{"formula": "rock-salt PbSe", "case": "Tl_Pb", "xc": "r²SCAN+rVV10 with HSE06 band edges", "acceptor level (0/-1) above Ev [eV]": 0.00, "acceptor level (0/-1) below Ec [eV]": 0.72}
{"formula": "hexagonal La2O3", "case": "nearest-neighbor F_O–O_i pair", "xc": "PBE0", "remark": "F_O–O_i(-1) has rearranged away from the named sites; the host may rearrange around F_O–O_i(-3)", "transition level (-1/-3) above Ev [eV]": 5.48}
{"formula": "monoclinic O2Zr", "sg": "P21/c, no. 14", "case": "nearest-neighbor La_Zr–H_i pair", "xc": "PBE0", "remark": "the host may rearrange around La_Zr–H_i(+2)", "double donor level (+2/+1) above Ev [eV]": 0.70}
{"formula": "CdP4Si2Zn", "sg": "I-4, no. 82", "case": "Li_Cd", "xc": "r²SCAN with HSE06 band edges", "acceptor level (0/-1) above Ev [eV]": 0.04, "acceptor level (0/-1) below Ec [eV]": 2.09}